[r2SCAN] Rb2PbO3 (space group #36): electronic dielectric permittivity εel (r2SCAN meta-GGA) = 3.45
[r2SCAN] Cs2TiI2Br4 (space group #139): electronic dielectric permittivity εel (r2SCAN meta-GGA) = 4.25
[r2SCAN] ZnP2O6 (space group P21): electronic dielectric permittivity εel (r2SCAN meta-GGA) = 2.20
[r2SCAN] Pb2ZnWO6 (space group #225): electronic dielectric permittivity εel (r2SCAN meta-GGA) = 6.23